First-principles data

HSE06 ΔSCF on r2SCAN geometries predicts that a boron–nitrogen divacancy in h-BN [P63/mmc, No. 194] (at the measured lattice, charge 0, atom: B with 3 N at 1.45 to 1.54 Å, 2.1 Å from the defect) (remark: such values missed their lab check, which had only other elements) has a ΔEB(B 1s) relative to the perfect crystal of 0.94 eV.